According to r2SCAN, Ni12IrCu3 (P4/mmm) has a DOS(EF) of 0.79 per eV per atom.
According to r²SCAN+rVV10, Fr3RbS2 (P-4m2) has an electron effective mass of 0.31 m0.
At the r2SCAN level, rhombohedral Ba2CaMg3F12 (R-3m) shows a m* of holes parallel to the (001) plane of 9.9 m0 and a mh* along c of 7.7 m0.
According to r2SCAN, W3CrB4 (Imm2) (remark: metallic, and in good metals electrons carry most of the heat) has a B/G ratio of 1.49, a longitudinal sound velocity vL of 6.77 km s⁻¹, a shear wave velocity of 4.03 km s⁻¹, an average speed of sound of 4.46 km s⁻¹, a Debye temp. of 617 K and a κ_min of 1.8 W m⁻¹ K⁻¹.
At the r2SCAN level, monoclinic Ba3Ga2Ge4 (C2/m) shows a σ_abs/V for a small spherical nanoparticle in water at λ = 400–700 nm of 11 μm²/μm³ and a σ_abs/V for a small spherical nanoparticle in water at λ = 700–1350 nm of 8.0 μm²/μm³.
At the r2SCAN level, rhombohedral SrGa2P2 (R-3m) shows a Ga 4s electron count per atom (filled states) of 1.1, an occupied Ga 4s band centre relative to the VBM of -7.68 eV, a Ga 4p electron count per atom (filled states) of 1.9, a P 3p electron count per atom (filled states) of 4.1 and an occupied P 3p band centre relative to the VBM of -3.68 eV.
According to r²SCAN+rVV10, tetragonal Ba4GaBi4 (P4_2/nmc) has a DOS(EF) of 0.52 per eV per atom.
At the r2SCAN level, Fe3IrSi4 (R3) shows a computed band gap of 0.00 eV.
According to r2SCAN, orthorhombic Cr2FeB2 (Immm) has a volume per atom of 8.9 Å³/atom.
At the r2SCAN level, tetragonal La4CoAg3 (P4/mmm) shows a zz component of the Co electric-field-gradient tensor in its principal axis system of -0.25 ×10²¹ V/m², an electric field gradient asymmetry η at the cobalt nucleus of 0.00, a Co quadrupolar coupling constant CQ (absolute value) of 2.55 MHz and a highest Co NQR frequency of 0.546 MHz.
At the r²SCAN+rVV10 level, triclinic Ag2PbZrCl8 (P-1) shows a hole mass mh at 15 degrees from [1−10] of 1.1 m0, a hole mass 21° off the ab-plane normal of 1.9 m0 and a hole mass mh at 16 degrees from [110] of 42 m0.
At the r2SCAN level, orthorhombic Ba2V2TeO10 (Pbca) shows a computed band gap of 3.06 eV.